Calculated properties

Crystal & Symmetry & Functional & Calculated band gap E$_g$ [eV] \\
\hline
NaMgAs & P4/nmm & hybrid DFT (HSE06) & 1.80 \\
BaNiS2 & Cmcm & hybrid DFT (HSE06) & 1.60 \\